DFT results

| Formula | Symmetry | Theory | Result |
|---|---|---|---|
| AuSnGeTe3 | P21/m | r2SCAN+rVV10 | mean Bader charge (Au) -0.26 e; mean Bader charge (Sn) 0.72 e; mean Bader charge (Ge) 0.43 e; mean Bader charge (Te) -0.29 e |
| V2OF5 | P1, #1 | r2SCAN+U | volume 12.5 Å³ per atom |
| LaFeBN | P4/nmm, #129 | DFT (r2SCAN) | plasma frequency 2.65 eV; rms Fermi velocity 3.52 ×10⁵ m/s; resistivity times mean free path 25.4 ×10⁻¹⁶ Ω m²; lowest plasma frequency 1.57 eV; highest plasma frequency 3.05 eV; resistivity times mean free path along best axis 19.3 ×10⁻¹⁶ Ω m² |
| ScIr2Ga3 | Cmcm, #63 | DFT (r2SCAN) | states at the Fermi level per eV per atom of its element (Sc 3d) 0.45; states at the Fermi level per eV per atom of its element (Ir 5d) 0.37; states at the Fermi level per eV per atom of its element (Ga 4s) 0.037; states at the Fermi level per eV per atom of its element (Ga 4p) 0.22 |